PBEsol gives orthorhombic CHf2NNb2 (Cmmm, No. 65) (remark: without LO-TO splitting) a top optical phonon of 669 cm⁻¹.